Computed values

1. Ag3CuNi2Sn2 (space group Pm, No. 6): PBEsol volume 15 Å³/atom
2. Janus SnSSe: B3PW91 calculated Eg (direct) 2.312 eV
3. ordered AlP0.5As0.5 (space group P3m1, No. 156), pressure: 2 GPa: LDA calculated band-gap energy 1.5 eV
4. TaC (space group P-6m2, No. 187), using the TaN cell parameters: PBEsol product of resistivity and electron mean free path in the ab plane 5.939 10⁻¹⁶ Ω m², ρ0λ along c 8.322 10⁻¹⁶ Ω m²
5. YAgOSe (space group R3m, No. 160), pressure: 12 GPa: PBE calculated band-gap energy 0.7 eV
6. NbMnP (space group Pnma, No. 62): PBE longest Mn–X distance (X = first-shell neighbor) 2.914 Å
7. Ga3P2As (space group P3m1, No. 156): WC minimum optical phonon frequency ω_min at the Γ point (imaginary modes negative) 59.61 cm⁻¹
8. BaInCrF7 (space group C2/c, No. 15): PBE+U net magnetic moment μ 0.0 μB/atom
9. TiNbRu2 (space group P4/mmm, No. 123), -2.25% strain along the [110] axis, no transverse cell relaxation: PET-OMat-S (machine-learned potential) minimum optical phonon frequency ω_min at the Γ point (imaginary modes negative) 136.3 cm⁻¹
10. Bi2OSe2, sheet, on the lattice of Bi2OS2: PBE+D3(BJ) conduction band minimum below the vacuum level 4.0 eV
11. LuAlSi2O7 (space group C2/c, No. 15): PBEsol formation energy per atom -3.1 eV/atom
12. Au: PBEsol near-Fermi-level density of states (DOS, window half-width ≈ 0.2 eV) 0.284 states/eV per atom, mean Fermi velocity ⟨vF⟩ 13.36 10⁵ m/s, arithmetic mean of the Voigt and Reuss shear moduli 23.83 GPa, Young's modulus E in the Hill approximation 68.39 GPa, single-crystal elastic constant C11 192.5 GPa, single-crystal elastic constant C12 165.9 GPa [measured: shear modulus 28 GPa (hard), Young's modulus 78 GPa (isotropic), C11 186 GPa (fcc, single crystal, 298 K), C12 157 GPa (single crystal, 298 K, adiabatic)]
13. ZrTaSiGe (space group Pmm2, No. 25), pressure: 4 GPa: PBE volume 17 Å³/atom
14. PtCo3SiS2 (space group R-3m): PBE near-Fermi-level density of states (DOS, window half-width ≈ 0.2 eV) 0.724 states/eV per atom, degree of spin polarisation around EF 1.61 %, largest single-site spin moment (m_max) 0.726 Bohr magnetons
15. RbGaO2 (space group Fd-3m, No. 227), (001) biaxial strain, ε = -2%: HSE06@PBE calculated band-gap energy 4.3 eV
16. ordered W0.75Mo0.25Si2 (space group P2/m, No. 10): PET-OMAD-S (machine-learned potential) formation energy per atom -0.5 eV/atom